Calculated properties

Compound, Case, Theory, Isotropic part of the nitrogen-14 hyperfine tensor [MHz], Dipolar hyperfine coupling T of ¹⁴N (A∥ = A_iso + 2T) [MHz], CQ(¹⁴N) [MHz], net spin within the atom's Voronoi cell [electrons]
AlN, "Ca–H defect pair (Ca_Al–H_i), charge +1, spin 1/2, about C1 symmetry, nucleus: N with 3 Al at 1.90 to 1.94 Å and 1 Ca at 2.24 Å, with the most spin", PBEsol on HSE06 geometries, 14.5, 24.9, 3.32, 0.534